At the r2SCAN level, BaS₇ (No. 5) shows a bulk modulus K of 14 GPa.